DFT results

formula & space group & system & method & remark & surface energy [J/m2] \\
\hline
Sc7Co2S2 & Imm2 & (010) surface, 20.3 Å film & DFT (LDA) & doubtful: it includes the strain energy of another functional's geometry & 2.0 \\